Computed values

HISS gives the (110) facet of CoCu2Al2 in I4mm, No. 107 (4.2 Å slab) (remark: doubtful: it includes the strain energy of another functional's geometry) a surface energy γ of 1.1 J m⁻².